Computed values

| crystal | space group | case | method | result |
|---|---|---|---|---|
| WV2IrO8 | Imm2 | (010) facet, t_film = 9.9 Å | r2SCAN | mean density of states in a window of roughly ±0.2 eV centred on E_F 0.216 states/eV per atom; spin polarization ratio near the Fermi energy 99.87 %; maximum local spin moment 1.230 μB |
| τ-MnAl | P4/mmm | zinc incorporated on the manganese sublattice (ZnMn), substitution level 1/16 | PET-OMat-S (machine-learned potential) | substitution energy 0.73 eV |